Calculated properties

formula	symmetry	functional	volume [Å³/atom]
ZrTi2MoN4	R3m	PET-MAD-S 1.6 (machine-learned potential)	10.3